DFT results

Formula; Symmetry; Theory; Remark; BaSrTi2O6–BaCaTi2O6 mixing energy (P4/mmm endmembers as reference) [meV atom⁻¹]
Ba2SrCaTi4O12; I4/mmm; PBEsol; doubtful: the cell and its end members may not have kept one structure; 0.860